First-principles data

crystal & symmetry & functional & remark & enthalpy of mixing ΔH$_{mix}$ from the I4/m end members La$_5$GaSe$_4$ and Y$_5$GaSe$_4$ [meV per atom] \\
\hline
LaY$_4$GaSe$_4$ & Cm, monoclinic & r²SCAN & doubtful: it includes the strain energy of another functional's geometry & 14.61 \\